formula	space group	method	shear modulus [GPa]	Young's modulus [GPa]	experiment
triclinic LiPtAsO₅	P1̄, No. 2	DFT (r2SCAN)	43	111	-
MnCo7	Im-3m	DFT (r2SCAN)	108	273	-
alpha-quartz SiO2	P3221	DFT (r2SCAN)	44	96	shear modulus = 45 GPa (quartz, isotropic polycrystalline average), Young's modulus = 76 GPa (quartz, single crystal, whisker, along whisker axis)
hexagonal ScNbB₄	P6/mmm, No. 191	DFT (r2SCAN)	243	547	-
orthorhombic Ho₂Al	Pnma, No. 62	DFT (r2SCAN)	33	83	-
hexagonal NaGeN	P6₃mc, No. 186	DFT (r2SCAN)	39	101	-
As2TeO8	P41	r2SCAN+rVV10	86	206	-
rhombohedral FeIr₃O₆	R3, No. 146	r2SCAN+U	76	207	-
rhombohedral NiPtS₂Br₂	R3̄m, No. 166	r2SCAN+rVV10	23	58	-
orthorhombic AlReO₄	Cmmm, No. 65	DFT (r2SCAN)	137	347	-
PbSnGe2Te4	Cm	r2SCAN+rVV10	23	57	-
tetragonal Y₂ReO₅	I4/m, No. 87	DFT (r2SCAN)	70	185	-
ScHfIrPtSb2	Pmm2	r2SCAN+rVV10	70	182	-
rhombohedral TlO	R3̄m, No. 166	DFT (r2SCAN)	28	77	-
Ir4B3	Fmm2	DFT (r2SCAN)	138	363	-
rhombohedral Cu₃ZnGa₂	R3m, No. 160	DFT (r2SCAN)	30	82	-
CsY2Ag3Te5	Cmcm	DFT (r2SCAN)	19	47	-
trigonal CuRhTe₂	P3̄m1, No. 164	DFT (r2SCAN)	32	85	-
hexagonal Zr₃Ru₂CuIn₃	P6̄2m, No. 189	DFT (r2SCAN)	69	179	-
monoclinic NiAlO₂	P2₁/m, No. 11	r2SCAN+U	91	232	-
monoclinic Na₂InIrS₄	P2/c, No. 13	DFT (r2SCAN)	37	92	-
cubic Hg₃TeO₆	Ia3̄d, No. 230	r2SCAN+rVV10	23	64	-
TiNbS3	P3m1	DFT (r2SCAN)	29	72	-
trigonal AlSi₂As	P3m1, No. 156	DFT (r2SCAN)	51	127	-